N adatom on freestanding monolayer 1T-ZrSe2 | dielectric-dependent range-separated hybrid r2SCAN (remark: the same atoms are lower as another defect; such values missed their lab check) | (+/0) CTL above the VBM 0.70 eV | (+/0) CTL below the CBM 1.12 eV | ε(+1/0) vs. vacuum -5.79 eV
Zn interstitial in a-SiOCN with 11% H, mean of per-cell minimum-energy sites | HSE06 on r2SCAN geometries (remark: not checked against measurements; the glass is a bond-switching model) | (2+/0) CTL above the VBM 1.67 eV